VMo2Se2S4 (P3m1) was studied in r2SCAN+rVV10 shifted to the HSE06 gap, where its calculated excess of the optical onset over the energy gap equals 0.50 eV, its direct absorption edge (α = 10 μm⁻¹) equals 1.40 eV, its α_dir(589 nm) equals 13 per μm and its η_max of an ideal 0.5 μm thick solar cell (direct transitions only) equals 18.0 %.
Within r2SCAN+U, NaLi3CrSbO6 (C2) is found to have a calculated minimum vertical gap between the valence and conduction bands of 3.55 eV and a calculated energy gap including spin-orbit interaction of 3.50 eV.